First-principles data

formula, symmetry, system, functional, result
HfSeO, -, "2D sheet, isotropic in-plane strain of +2%", r2SCAN, calculated band gap 1.78 eV
monoclinic PdPt₃Te₄, Cm, +2% (010) biaxial strain, PBE+D3(BJ), first-shell Pd bond distance (max.) 2.730 Å; out-of-plane strain normal to (010) -1.895 %
rhombohedral RbLi₆BiO₆, R-3m, -, PBEsol, effective mass of electrons 0.46 m_e
trigonal CdZn₅Te₆, P3m1, -, Stillinger-Weber (force field), bulk modulus B0 50 GPa
orthorhombic LiCuV₂O₄, Imma, -, PBE+U, volume per atom 9.8 A^3/atom
orthorhombic HoFeAl, Amm2, -, PBE, volume per atom 17.8 A^3/atom
rhombohedral Nb₄VC₅, R-3m, pressurized to 6 GPa, PBEsol, volume per atom 10.4 A^3/atom
cubic La₂TiCoO₆, Fm-3m, -, WC, net magnetic moment μ 0.10 Bohr magnetons per atom